Task: estimate the r²SCAN result for Re3Be2Si4 in Fddd, No. 70.
Answer: volumetric mass density 10.49 g/cc, crystal binding energy relative to isolated atoms 5.80 eV per atom and N(E_F) 0.60 per eV per atom

Q: What does HSE give for Li2MgGe in P6_3mc, No. 186?
A: The volumetric mass density is 2.64 g/cc and the ΔE vs. competing phases is -26 meV/atom.

Task: estimate the r²SCAN result for UO3 in P2/m.
Answer: volumetric mass density 6.31 g/cc, ΔE vs. competing phases 25 meV/atom and crystal binding energy relative to isolated atoms 6.69 eV per atom
Experiment gives UO3 (orthorhombic) a density of 7.29 g/cm³ (printed as relative density).

Task: estimate the r²SCAN+rVV10 result for rock-salt BaSe in Fm-3m.
Answer: volumetric mass density 4.98 g/cc and crystal binding energy relative to isolated atoms 4.86 eV per atom
As measured, it has a density of 5.02 g/cm³ (cubic, 298 K) and a cohesive energy of 191 kcal/mol (298 K).